Calculated properties

- ordered LaAl₁.₅Ga₀.₅ in Pmm2, lattice parameters set to La₂Al₃Si values: GGA-PBEsol Drude ħω_p (rms average over x, y and z) 3.584 eV, directionally averaged resistivity–mean free path product 18.36 10⁻¹⁶ Ω m²